[DD-RSH-CAM] 2H-MoS2 in P63/mmc, Bi on S's site (remark: this method missed its lab check on levels): classical energy barrier to non-radiative electron capture by the defect in charge state 0 = 3.25 eV
[rev-vdW-DF2] H2O adsorbed on Mo(110) precovered with 4.5 N(CH3)2 per nm², 1.12 nm² cell (remark: this method missed its lab check on clean surfaces): E_ad (negative = bound) = -0.25 eV
[PBE0-D3(BJ)//ωB97X-D3(BJ)] the gas-phase protolysis HfCl4 + HN(CH3)2 → Hf(N(CH3)2)Cl3 + HCl (remark: the same calculation in ωB97M-V missed its lab check on activation energies; the saddle lies below the separated products): enthalpy of the singlet transition state relative to the separated reactants at 298 K = 51.7 kJ mol⁻¹
[HISS] CuAu-I ordered InGaAs2 in P-4m2, Ag on Ga's site, net spin 0 μB at charge 0 and 1 μB at charge -1 (remark: the spin is unsure; such values missed their lab check): vertical optical emission energy, conduction band to defect, charge 0 before capture = 0.67 eV, optical ionization energy (vertical) for electron detrapping from charge -1 = 0.83 eV, vertical emission energy for radiative capture of a hole by the defect in charge state -1 = 0.11 eV, vertical excitation energy from the VBM to the defect level, initial charge state 0 = 0.28 eV
[PBE0-D3(BJ)/SMD//B3LYP-D4] reaction of H₂O₂ with SiCl(OH)₂(NHSiH₃) in water to give SiH₃(NH₂) and SiCl(OH)₂(OOH), non-ionized species at 1 mol·L⁻¹ in pure water, solvent not modeled explicitly (remark: checked against only a few measurements): ΔG_rxn at 25 °C = -1.2 kJ mol⁻¹
[ωB97X-D3(BJ)] intermediate of the gas-phase ligand exchange Rh(Me-amd)(CO)2 + SiH3N(CH3)2 → Rh(N(CH3)2)(CO)2 + SiH3N(C(CH3)(NCH3))(CH3), singlet, with both the old and the new bonds; Me-amd: N,N'-dimethylacetamidinate: d(Si–N) for the bond formed by the reaction = 1.85 angstrom, Mayer bond index of the Si-N bond that the reaction creates = 0.77
[r²SCAN] monoclinic Ga₂O₃, vacancy-C pair (V_O–C_O), O sites: CN = 3 to Ga, d_avg = 1.91 Å, and CN = 4 to Ga, d_avg = 2.01 Å, M = 1 μB (q = +1), 0 μB (q = 0), metastable at q = +1 (remark: one charge is never the lowest (negative U)): ΔQ (+1/0) = 2.59 amu^½ Å, maximum atomic displacement between charge states +1 and 0 = 0.17 angstrom
[RPBE ΔSCF on r2SCAN+rVV10 geometries] pristine Cu(111), I atom (bonded to 3 Cu of the surface; one of 2 alike) of reacted BI3 (split into BI (on Cu) and 2 × I (on Cu)), adsorbate coverage of 1.14 per nm² (remark: its lab check passed, but had no case like this; other products may be lower): I 3d5/2 BE (vs. E_F, one-point calibration to experiment) = 619.41 eV